Simulation summary

Crystal & Symmetry & Case & Functional & Remark & Result \\
\hline
trigonal InGa₂P₃ & P3m1 & cadmium incorporated on the gallium sublattice (site 3 of 4), 1 in every 12 substituted & HSE06 & - & computed widest band gap in the vicinity of the Fermi level 1.624 eV; computed electronic gap between occupied and empty levels 0.000 eV \\
tetragonal Hf₃ZrPd₂ & P4mm & neutral zirconium antisite on the hafnium site (next to 5 Hf, 4 Pd and 4 Zr), cell size N_atoms = 24 & PBEsol & - & N(E) within ~0.4 eV of E_F 0.665 states/eV per atom \\
tetragonal PtAgCu₂ & P4/mmm & lithium incorporated on the silver sublattice, 1 in every 8 substituted & r2SCAN & - & N(E) within ~0.4 eV of E_F 0.374 states/eV per atom \\
trigonal CoSb₂O₆ (cobalt(II) antimonate) & P3̄1m & (101̄1) slab, film thickness 9.4 Å & PBEsol & not the ground state; doubtful & workfunction 5.94 eV \\
Mn2RuC6N6 & P-31m & - & r2SCAN & - & computed widest band gap in the vicinity of the Fermi level 3.053 eV; computed electronic gap between occupied and empty levels 3.053 eV \\
monoclinic SnTeS₄ & C2/m & - & LDA & - & harmonic average of the effective mass of holes over crystal directions 0.617 mₑ \\
orthorhombic La₂Pt₃InGa₄ & C222 & lead incorporated on the gallium sublattice (site 1 of 3), 1 in every 12 substituted & r2SCAN+rVV10 & - & substitution energy E_sub 1.15 eV \\
monoclinic Sc₄In₃AlN₈ & Pm & neutral aluminum antisite on the indium site (site 2 of 3), cell size N_atoms = 32 & B3PW91 & - & computed widest band gap in the vicinity of the Fermi level 2.546 eV; computed electronic gap between occupied and empty levels 2.546 eV \\
WMoS₂Se₂ & - & arsenic incorporated on the sulfur sublattice (next to 2 Mo and 1 W) in a sheet, 1 in every 12 substituted & r2SCAN & - & a-axis length 3.260 Å; cell length b 5.648 Å; geometric thickness (center to center of the outermost atoms) 3.416 Å; average nearest-neighbor distance at the 3-coordinate dopant site 2.551 Å; ΔA_atom/A_atom 0.683 % \\
trigonal AcHgO₆I & P312 & neutral iodine self-interstitial, cell size N_atoms = 27 & HSE06 & - & computed electronic gap between occupied and empty levels 1.273 eV; total spin magnetic moment of the cell 1 Bohr magnetons; maximum local spin moment 0.535 Bohr magnetons \\
trigonal Li₃LaAs₂ & P3̄m1 & (101̄0) slab, film thickness 14.9 Å & r2SCAN+D3(BJ) & - & computed band gap E_g 0.66 eV \\
triclinic Sc₃AuO₆ & P1̄ & neutral gold antisite on the scandium site (6-fold site), 30-atom simulation cell, with respect to the elemental phases & HSE06 & - & E_form 10.40 eV \\
hexagonal Ca₅ZnPb₃ & P6₃/mcm & (101̄0) slab, film thickness 8.1 Å & PBEsol & - & workfunction 3.98 eV \\
Sr2LaFe3O9 & P-3m1 & - & HSE06 & - & computed band gap E_g 0.00 eV \\
monoclinic Sc₂BiSbS₄ & C2 & - & r2SCAN-L & - & N(E) within ~0.4 eV of E_F 0.145 states/eV per atom \\
monoclinic ZrCrTa₂C₄ & C2/m & - & HSE06 & - & N(E) within ~0.4 eV of E_F 0.157 states/eV per atom; spin polarisation in the vicinity of the Fermi level -28.71 %; maximum local spin moment 2.612 Bohr magnetons \\